DFT results

O vacancy decorated with 2 H atoms near the amorphous HfO₂/amorphous InGaZnO₄ interface, distance from interface 1 into the amorphous HfO₂: 0.0 Å by HSE06 (remark: one site in one model; includes a wider rearrangement of the stack; a lower structure may be missing; the passivant doesn't stay bonded at the defect; its depth differs with its charge; not checked against measurements) => interstitial-H binding energy (positive if bound) relative to 2 separate H_i 5.6 Å into amorphous HfO₂, Fermi energy at the a-InGaZnO₄ VBM -0.25 eV, energy gained by binding 2 separate interstitial H atoms from 5.6 Å into a-HfO₂ (positive if bound), EF at the middle of the a-InGaZnO₄ band gap -0.25 eV, energy gained by binding 2 separate interstitial H atoms from 5.6 Å into a-HfO₂ (positive if bound), EF at the bottom of the a-InGaZnO₄ conduction band -0.25 eV